DFT results

Calculations on the V_{B}–C_{B} center in c-BN (charge +1, spin 3/2, about Cs symmetry, nucleus: B with 4 N at 1.52 to 1.59 Å, 4.08 Å from the atom with the most spin, mean of 2 alike) with DD-PBE0 on HSE06 geometries (remark: the sign means little, as η is near 1) yield a nuclear quadrupole coupling constant of ¹¹B of -0.51 MHz.